DFT results

| crystal | case | theory | remark | base-10 logarithm of the reverse rate constant (s⁻¹) including zero-point energy at 125 °C | base-10 logarithm of the reverse rate constant (s⁻¹) including zero-point energy at 400 °C |
|---|---|---|---|---|---|
| Si dangling bond with mixed back-bonding (two C, one N) near nitrided-SiO2-covered 4H-SiC(11-20) | 0.6 Å into the 4H-SiC from interface 2, total charge +1, reaction: Si-H + H on an anion → bare Si + H2 | r2SCAN + transition-state theory with a kT/h prefactor | one path at one site in one model; the same calculation in HSE06 missed its lab check | 9.3 | 11.0 |
| unsaturated bond on a Si atom bonded to three other Si atoms, close to the interface of SiO2 on Si(001), model 3 | 0.8 Å into the Si from interface 2, total charge +1, reaction: Si-H + H in a bond of the channel → bare Si + H2 | HSE06 + transition-state theory with a kT/h prefactor | one path at one site in one model; the H2 is bound to the site; this method missed its lab check | 8.7 | 10.7 |
| an N dangling bond (backed by two Si and one Ga) near the interface of Si3N4 on the polar faces of GaN | 1.1 Å into the amorphous Si3N4 from interface 1, the Ga face, (0001), of GaN against Si3N4, total charge 0, reaction: N• + H2 → N-H + H | RPBE + transition-state theory with a kT/h prefactor | one path at one site in one model; the released atom ends up bonded, not free; the products have a lower arrangement; not checked against measurements | -0.2 | 5.4 |
| an O vacancy near the interface of amorphous SiO2 on amorphous InGaZnO4 (model 2) | 0.4 Å into the amorphous SiO2 from interface 1, total charge +1, reaction: H in the O vacancy → the vacancy + H on a nearby anion | r2SCAN + transition-state theory with a kT/h prefactor | one path at one site in one model; may include a change elsewhere in the stack; the products have a lower arrangement; not checked against measurements | 3.6 | 7.7 |
| Si DB backed by three O atoms near the Si0.75Ge0.25(110)/SiO2 interface, Si0.75Ge0.25 strained to Si | 4.3 Å into the amorphous SiO2 from interface 2, total charge 0, reaction: Si• + NH3 → Si-NH2 + H | LC-ωPBE + transition-state theory with a kT/h prefactor | one path at one site in one model; the bonds that change differ from those named; an end point may not be fully relaxed; the products have a lower arrangement; not checked against measurements | 6.0 | 9.1 |
| an O vacancy near the interface of amorphous Al2O3 on amorphous In3GaZn2O8 | 2.6 Å into the amorphous In3GaZn2O8 from interface 1, total charge +1, reaction: H in the O vacancy → the vacancy + H on a nearby anion | HSE06 + transition-state theory with a kT/h prefactor | one path at one site in one model; an end point may not be fully relaxed; more than one step, with one saddle converged; the products have a lower arrangement; not checked against measurements | -1.7 | 4.5 |
| O vacancy near the interface of La-doped HfO2/SiO2 on Si(001) | 1.8 Å into the amorphous HfO2 from interface 2, the first interface of SiO2 with HfO2, total charge +1, reaction: H in the O vacancy → the vacancy + H on a nearby anion | HSE06 + transition-state theory with a kT/h prefactor | one path at one site in one model; the products have a lower arrangement; not checked against measurements | 5.3 | 8.6 |